According to MACE-MPA-0 (machine-learned potential), tetragonal CuZnO2 (space group P-4m2, no. 115) has a formation enthalpy of -1.01 eV/atom.

According to BLYP, Co2SiO4 (space group Fd-3m) has a total magnetic moment per atom of 0.86 μ_B/atom.